Computed values

DFT-PBEsol predicts that polar orthorhombic ZrO₂ (space group 29) with cation-site Sb at 6.25% and compensating O vacancies on 1.56% of the O sublattice (fully relaxed, one Zr₃₀Sb₂O₆₃ special quasirandom structure (SQS), single-domain, x_1 along the long axis and x_3 along P, with P referenced to fluorite) (remark: not checked against measurements) has an elastic stiffness constant C11 of 336 GPa, an elastic stiffness constant C22 of 340 GPa, an elastic stiffness constant C33 of 336 GPa, an elastic stiffness constant C23 of 115 GPa, an elastic stiffness constant C13 of 105 GPa and an elastic stiffness constant C12 of 135 GPa.
DFT-r2SCAN gives hexagonal wurtzite Zn₀.₆₇Mg₀.₃₃O with 4.17% anion-site S doping (unstressed single-domain crystal, disorder represented by a single Zn₃₂Mg₁₆O₄₆S₂ quasirandom cell) (remark: not checked against measurements) an elastic stiffness constant C11 of 201 GPa, an elastic stiffness constant C12 of 114 GPa, an elastic stiffness constant C13 of 101 GPa, an elastic stiffness constant C33 of 191 GPa and an elastic stiffness constant C44 of 43 GPa.
r²SCAN+rVV10 predicts that BeO (wurtzite), Mg content 50% of cation sites (unstressed single-domain crystal, disorder represented by a single Be₂₄Mg₂₄O₄₈ quasirandom cell) (remark: not checked against measurements) has an elastic stiffness constant C11 of 241 GPa, an elastic stiffness constant C12 of 117 GPa, an elastic stiffness constant C13 of 117 GPa, an elastic stiffness constant C33 of 190 GPa and an elastic stiffness constant C44 of 92 GPa.
DFT-PBEsol gives wurtzite Al0.67Sc0.33N with Zn on 2.08% of the cation sites and Ti on 2.08% of the cation sites (stress-free, one quasi-random Al30Sc16TiZnN48 cell, single domain) (remark: not checked against measurements) an elastic stiffness constant C11 of 291 GPa, an elastic stiffness constant C12 of 150 GPa, an elastic stiffness constant C13 of 132 GPa, an elastic stiffness constant C33 of 176 GPa and an elastic stiffness constant C44 of 95 GPa.
DFT-PBEsol predicts that AlN (wurtzite), Sb content 4.17% of cation sites (unstressed single-domain crystal, disorder represented by a single Al₄₆Sb₂N₄₈ quasirandom cell) (remark: not checked against measurements) has an elastic stiffness constant C11 of 355 GPa, an elastic stiffness constant C12 of 132 GPa, an elastic stiffness constant C13 of 103 GPa, an elastic stiffness constant C33 of 338 GPa and an elastic stiffness constant C44 of 94 GPa.
r²SCAN+rVV10 predicts that polar orthorhombic (Pca21) ZrO₂ with Sc on 3.12% of the cation sites and Cl on 1.56% of the anion sites (fully relaxed, one Zr₃₁ScO₆₃Cl special quasirandom structure (SQS), single-domain, x_1 along the long axis and x_3 along P, with P referenced to fluorite) (remark: not checked against measurements) has an elastic stiffness constant C11 of 366 GPa, an elastic stiffness constant C22 of 374 GPa, an elastic stiffness constant C33 of 359 GPa, an elastic stiffness constant C23 of 120 GPa, an elastic stiffness constant C13 of 102 GPa and an elastic stiffness constant C12 of 142 GPa.
r²SCAN+rVV10 predicts that polar orthorhombic ZrO₂ (space group 29) with cation-site Zn at 3.12% and compensating O vacancies on 1.56% of the O sublattice ((001) film with ε_xx = ε_yy = -2% in the film plane, one quasirandom Zr₃₁ZnO₆₃ supercell, monodomain, index 1 for the long axis, index 3 for the polarization direction relative to fluorite) (remark: not checked against measurements) has an elastic stiffness constant C11 of 420 GPa, an elastic stiffness constant C22 of 371 GPa, an elastic stiffness constant C33 of 397 GPa, an elastic stiffness constant C23 of 144 GPa, an elastic stiffness constant C13 of 133 GPa and an elastic stiffness constant C12 of 186 GPa.
DFT-PBEsol predicts that wurtzite AlN doped with Mg on 18.8% of cation sites and charge-compensated by vacancies on 6.25% of the N sites (unstressed single-domain crystal, disorder represented by a single Al₃₉Mg₉N₄₅ quasirandom cell) (remark: not checked against measurements) has an elastic stiffness constant C11 of 287 GPa, an elastic stiffness constant C12 of 118 GPa, an elastic stiffness constant C13 of 99 GPa, an elastic stiffness constant C33 of 222 GPa and an elastic stiffness constant C44 of 86 GPa.